Computed values

C$_5$Si$_2$TiW$_2$ (R3m, No. 160) (+1% uniaxial strain parallel to [0001]) was studied in r²SCAN (remark: without LO-TO splitting), where its ω$_{max}$(Γ) equals 761 1/cm.